Calculated properties

| Crystal | Space group | Method | Result |
|---|---|---|---|
| Cu2RhZn | I-4m2 | r²SCAN | CIELAB lightness L* 79; colour parameter a* 0.00; CIELAB b* 1; C* value in CIELAB color space 1 |
| In3Mg2S8V | R-3m | r²SCAN | ⟨q_Bader⟩(Mg) 1.68 e; ⟨q_Bader⟩(In) 1.47 e; ⟨q_Bader⟩(V) 1.61 e; ⟨q_Bader⟩(S) -1.17 e |
| Ag5Mg2Pd | Pbam | r²SCAN | CIELAB lightness L* 91; colour parameter a* -2; CIELAB b* 26; C* value in CIELAB color space 26 |
| Au2Ca2GaIn3 | Cm | r²SCAN | worst-axis resistivity scaling figure of merit ρ_0 × λ 29.6 ×10⁻¹⁶ Ω m² |
| SnSbTe2 | P4/mmm | r2SCAN+rVV10 | width of the hyperbolic region 0.00 eV; interband ε_2 averaged over 800–2500 nm 54 |
| BaC2Mn2 | I4/mmm | r²SCAN | distance between the nearest manganese and carbon atoms 2.00 Å; distance between the nearest barium and carbon atoms 3.31 Å |
| lithium sulfide | Pnma | r²SCAN | valence-band separation E_v1 − E_v2 0.00 eV |
| Ca4LaZn5 | P4/mmm | r²SCAN | worst-axis resistivity scaling figure of merit ρ_0 × λ 17.9 ×10⁻¹⁶ Ω m²; current spin polarization -4 % |